First-principles data

- an NbOI2-type monolayer of NbOCl2, at -2% strain along the metal-oxygen chain axis with the other axis held, relaxed from a polar start: r2SCAN+rVV10 (remark: this method missed its lab check; it has no polar well) chain-axis polar displacement of the metal ions 0.000 angstrom